Computed values

BiYLaTe (R3m) / OFR2 (remark: doubtful: it includes the strain energy of another functional's geometry) / E_f -1.38 eV atom⁻¹
AuBa4PTeS (Pm) / PET-OMAD-S (machine-learned potential) / E_f -1.31 eV atom⁻¹
Ba2SnP2 (P21/c) / rMS-RPBEl (remark: doubtful: it includes the strain energy of another functional's geometry) / E_f -0.87 eV atom⁻¹
Rb2HgO2 (I4/mmm) / hybrid DFT (HSE06) / E_f -1.00 eV atom⁻¹